formula	space group	system	expt.	functional	remark	surface energy σ [J/m^2]
NiSb2	Pnnm	(010) surface, 12.6 Å film	-	MACE-MPA-0 (machine-learned potential)	-	0.6
TaNbP2	Imm2	(100) surface, 6.7 Å film	-	PBEsol	doubtful: it includes the strain energy of another functional's geometry	3.0
fcc copper	-	(001) surface, d_slab = 14.3 Å	Cu (Fm-3m): mean surface energy 1.6 J/m² (just below melting point, approximate)	PBE	doubtful: it includes the strain energy of another functional's geometry	1.4
GaAlAu	F-43m, No. 216	(110) surface, d_slab = 6.4 Å	-	PBEsol+D3(BJ)	doubtful: it includes the strain energy of another functional's geometry	1.6
CoMnAs	Pmm2, No. 25	(100) surface, d_slab = 5.3 Å	-	PBEsol	-	1.6
fcc cobalt metal	-	(001) surface, d_slab = 3.5 Å	Co (Fm-3m): mean surface energy 1.95 J/m² (solid-vapour, near melting point)	PBEsol	-	2.9
zinc-blende boron nitride	-	(110) surface, d_slab = 8.9 Å	-	RPBE	doubtful: it includes the strain energy of another functional's geometry	2.5
Al2GaScP4	P4/mmm, No. 123	(110) surface, d_slab = 7.7 Å	-	r2SCAN	-	0.6